Experiment gives BeS (F-43m) a band gap of 5.5 eV. zinc-blende BeS was studied in HSE, where its calculated energy band gap equals 4.07 eV.